Simulation summary

| Compound | System | Method | Remark | Shortest Si–Ni bond [angstrom] | Maximum bond distance r_max(Si–Ni) [angstrom] | d(Si–Si) [angstrom] | Silicon–chlorine bond distance to the adsorbate [angstrom] |
|---|---|---|---|---|---|---|---|
| pristine (010) facet of Pnma NiSi (smallest lattice constant b) | surface Si atom (bonded to 4 Ni and Si, and to Cl of the adsorbate; 0.1 Å above the adsorbate-free surface's top heavy atom; one of 2 alike) beside reacted WCl5 (split into Cl4W (on Ni and Si) and Cl (on Si)), θ = 0.89 nm⁻² | r2SCAN+rVV10 | the thin slab distorts; the surface is metastable, as it has a lower form; other products may be lower | 2.26 | 2.44 | 2.46 | 2.08 |